When CaGeHgSr [I-4m2] is calculated with MS-B86bl, the energy of mixing from Sr2HgGe and Ca2HgGe in the Fm-3m structure is 12.77 meV/atom. When CaGe2Hg2Sr3 [P-4m2] is calculated with SCAN, the energy of mixing from Sr2HgGe and Ca2HgGe in the Fm-3m structure is 6.880 meV/atom.